DFT results

formula  system  method  remark  result
elementary step Mo(NH₃)(CO)₄* → Mo(NH₃)(CO)₃* + CO* on the Mo/N termination of β-Mo₂N(001)  -  harmonic transition-state theory on RPBE//rev-vdW-DF2  only an estimate, as no saddle converged  log10 of the forward rate constant in s⁻¹ at 200 °C 8.8; log10 of the forward rate constant in s⁻¹ at 300 °C 9.3; log10 of the forward rate constant in s⁻¹ at 400 °C 9.7; log10 of the reverse rate constant in s⁻¹ at 300 °C, per site at unit coverages 11.1
YAG (Y₃Al₅O₁₂)  point defect B_O  hybrid DFT (HSE06)  this charge state isn't settled  nearest-neighbour B–O distance, charge state +5 1.45 Å; distance of the B atom from the lattice site, charge +5 2.40 Å; nearest-neighbour B–O distance, charge state +3 1.47 Å; distance of the B atom from the lattice site, charge +3 1.61 Å; nearest-neighbour B–O distance, charge state +2 1.52 Å; distance of the B atom from the lattice site, charge +2 1.27 Å
Si(111), with one H on each top Si atom  etch step (*Si)SiH2(OH) → *Si(OH) + SiH2(g) (SiH2 leaving), 1.15 nm² cell  rev-vdW-DF2//r2SCAN+rVV10  r2SCAN+rVV10 missed its lab check on desorption; a structure isn't fully relaxed  ΔEr for forming the separated products 2.84 eV
isolated neutral Ru–Hg atom pair  lowest-lying state found, measured from the free-atom dissociation limit  scalar-relativistic ωB97M-V  not checked against measurements  interaction energy ΔE_int at 2.6 Å -0.212 eV
coherently strained V on Au(110)  1-ML overlayer  r2SCAN+rVV10  -  work function Φ 3.53 eV; shortest distance between the first layer and substrate Au atoms 2.69 Å; Bader charge q per atom, first atomic layer 0.95 e; magnitude of the Hirshfeld spin moment per top-layer atom 2.86 Bohr magnetons; surface d-band center vs. EF, top layer 0.80 eV
bare Cu(111) surface  O atom (bonded to H and O, and to Cu of the surface) of intact adsorbed H2O2, adsorbate coverage of 1.14 per nm²  RPBE ΔSCF on r2SCAN+rVV10 geometries  at best metastable, as a reacted form is lower  O 1s XPS peak position on a Fermi-referenced binding-energy scale calibrated with one measured line 532.96 eV
Ru(CO)₅/N₂O process for Ru, Ru(CO)₅(g) + 5 N₂O(g) → Ru(s) + 5 CO₂(g) + 5 N₂(g)  -  rev-vdW-DF2  this method missed its lab check, putting depositions too far uphill  reaction energy without zero-point or thermal corrections -13.93 eV; free energy change of the reaction at 200 °C, 1 bar of each gas -16.43 eV; free energy change of the reaction at 300 °C, 1 bar of each gas -16.92 eV; free energy change of the reaction at 400 °C, 1 bar of each gas -17.41 eV
polar orthorhombic (Pca21) HfO2 with Ce on 12.5% of the cation sites  (111) film at +2% biaxial strain, one quasi-random Hf28Ce4O64 cell, single domain, axis 1 the long one and 3 along the polarization as counted from fluorite  DFT (PBEsol)  not checked against measurements  elastic stiffness constant C11 285 GPa; elastic stiffness constant C22 362 GPa; elastic stiffness constant C33 358 GPa; elastic stiffness constant C23 120 GPa; elastic stiffness constant C13 86 GPa; elastic stiffness constant C12 110 GPa
splitting of a free TaO₂Cl molecule into neutral TaOCl and O fragments  -  ωB97M-V//ωB97X-D3(BJ)  not checked against measurements; a ground state's spin is unsure; spin-contaminated; lacks the spin-orbit correction  dissociation energy at 0 K 6.86 eV
hydroxylated (-111) surface of monoclinic HfO₂, bearing 2.3 terminal and 2.3 bridging OH groups per square nanometre  reaction O-H* + GaEt3 → O-GaEt2* + C2H6 (first ligand exchange), surface cell area 1.31 nm²  transition-state theory on ωB97M-V//r2SCAN+rVV10  r2SCAN+rVV10 missed its lab check on barriers; a higher saddle may lie on the way; other bonds change too  log k (base 10, s⁻¹) referenced to the adsorbed state, T = 100 °C 1.4; log k (base 10, s⁻¹) referenced to the adsorbed state, T = 200 °C 3.7; log k (base 10, s⁻¹) referenced to the adsorbed state, T = 300 °C 5.3; log k (base 10, s⁻¹) referenced to the adsorbed state, T = 400 °C 6.4
pristine AlN(11-20)  neutral Si atom on Al's site, 1.07 nm² surface cell  r2SCAN+rVV10  the reference has a trapped carrier, so it depends on that one's depth  change in the cell's outward dipole (with Si in the top atomic layer, from the slab with Si in the fifth atomic layer) 0.74 e Å; change in the cell's outward dipole (with Si in the second atomic layer, from the slab with Si in the fifth atomic layer) 0.55 e Å; change in the cell's outward dipole (with Si in the third atomic layer, from the slab with Si in the fifth atomic layer) 0.41 e Å
bare TiN(100)  reaction MoO2Br2 → MoO2Br* + Br* at a full inhibitor layer of acetylacetone (enol) (bound by Hacac → C5H7O2* + ½ H2; 3.4 per nm²), 1.78 nm² cell, gas at 10 Pa  transition-state theory on rev-vdW-DF2//r2SCAN+rVV10  not checked against measurements; from a constrained structure, not a true saddle; its electronic state is in doubt; the adsorbed precursor is ionized, so this holds only at about one per cell; with estimated vibrations  Arrhenius activation energy for reaction from the adsorbed state (400 °C) 1.13 eV; log10[k(400 °C)/s⁻¹] for the adsorbed precursor state reacting 2.6; log10 of the forward rate per site in s⁻¹ at 400 °C, ignoring the reverse reaction -4.5
the gas-phase reaction RuF5 + H2 → RuHF4 + HF  -  transition-state theory on CCSD(T)//PBE0-D3(BJ)  not checked against measurements; oxidative addition wasn't searched  log10 of the effective first-order rate constant in s⁻¹ for 100 Pa of coreactant at 200 °C -1.1; log10 of the effective first-order rate constant in s⁻¹ for 100 Pa of coreactant at 300 °C -0.2; log10 of the effective first-order rate constant in s⁻¹ for 100 Pa of coreactant at 400 °C 0.4
Cl⁻ binding to [SnCl(H₂O)₅]³⁺ in water to give [SnCl₂(H₂O)₄]²⁺ and H₂O  -  r2SCAN-D4/SMD//B3LYP-D4 with no outer waters  the same calculation in ωB97M-V/SMD missed its lab check; the method's mean absolute error on like measurements is 8.8 log units  log K for binding at 25 °C 19.2
gaseous SiFBr2  name: dibromofluorosilyl radical  ωB97X-D3(BJ)  -  zero-point energy correction 0.146 eV
PH₃/CoSi₂(111) adsorption system, bare substrate with Si-Co-Si trilayer termination  not dissociated, surface concentration 0.91E14 cm-2  r2SCAN+rVV10  not checked against measurements  electronic adsorption energy ΔE_ads, exothermic negative -1.75 eV